Simulation summary

antipolar Pbca-ZrO2 with 6.25% of the host cations replaced by lanthanum and 3.12% by tungsten, unstressed, disorder represented by a single Zr29La2WO64 quasirandom cell by r²SCAN+rVV10 (remark: not checked against measurements) => shortest lattice parameter of the pseudocubic cell 5.071 Å, intermediate axis length of the pseudocubic unit cell 5.118 Å, largest pseudocubic lattice parameter 5.282 Å
bare Co(0001), surface Co atom (bonded to 9 Co, and to O of the adsorbate; 0.2 Å above the adsorbate-free surface's top heavy atom) beside intact adsorbed MeSO3H, coverage 1.19 per nm² by r²SCAN+rVV10 (remark: at best metastable, as a reacted form is lower) => smallest bond length d(Co–Co) 2.48 Å, Co-Co bond length (max) 2.51 Å, Co(surface)-O(adsorbate) bond distance 2.10 Å